Computed values

Q: What does r2SCAN give for Fe4AlGe [P3m1] (element: N)?
A: The average binding energy of interstitial N is -0.08 eV, the volume expansion upon N insertion is 9.9 %, the energy of the N-filled structure relative to competing phases is 484 meV/atom and the magnitude of the volume change per added N atom is 7.29 Å^3.